DFT results

* the reaction AlHF2* → AlF2* + H* on Al/Ir-terminated IrAl(110): harmonic transition-state theory on r2SCAN+rVV10//rev-vdW-DF2 (remark: the same calculation in rev-vdW-DF2 missed its lab check on barriers) log10 of the reverse rate coefficient in s⁻¹ per surface site at 300 °C, for unit coverages of the reacting species 11.8, common logarithm of the reaction probability per molecule striking the surface from the gas at 300 °C 0.0
* substrate-free ZrO₂ film 6 cation layers thick, cut parallel to the (100) plane of the cubic Fm-3m crystal, both faces clean, not allowed to lower its symmetry: HSE06 on r2SCAN+rVV10 geometries (remark: this method missed its lab check; keeps its phase only while its symmetry is held; the k-mesh can miss a band edge) IP (bulk VBM, average of both sides) 8.64 eV